DFT results

Crystal & Space group & Method & Remark & Formation energy [eV atom⁻¹] \\
\hline
Co$_2$Pt & Pnma, orthorhombic & MACE-MPA-0 (machine-learned potential) & - & -0.07 \\
Ru$_8$GeSi$_7$ & P4/mmm, tetragonal & SevenNet-l3i5 (machine-learned potential) & - & -0.58 \\
K8Na3LiP4 & Imm2 & PET-OMat-S+D3(BJ) (machine-learned potential) & - & -0.34 \\
Ga$_4$B$_2$As$_5$Sb & P3m1, trigonal & rSCAN & doubtful: the cell isn't fully relaxed & -0.07 \\